compound  space group  functional  result
TaNbSn  I4mm, No. 107  PET-OMat-S (machine-learned potential)  volume per atom 19.3 Å^3/atom
Cd3HgSb4As2P2  Cm  r2SCAN meta-GGA  mass per unit volume 6.931 g cm⁻³; nearest-neighbor distance averaged over all atoms 2.754 angstrom; a 12.30 angstrom; length of lattice vector b 7.699 angstrom; c-axis length 7.368 angstrom; β (conventional cell) 121.8 °